| compound | symmetry | method | remark | enthalpy of formation [eV atom⁻¹] |
|---|---|---|---|---|
| B2CSe | I-42d | MS2 | doubtful: it includes the strain energy of another functional's geometry | 0.01 |